DFT results

dhcp FeH [No. 194], element: H
functional: r²SCAN
avg. E_bind per H atom: -0.01 eV
ΔV/V0 on H insertion (V0 = volume of the H-free host): 12.3 %
energy of the fully H-extracted structure relative to competing phases: 131 meV per atom
magnitude of the volume expansion relative to the H-free host: 12.32 %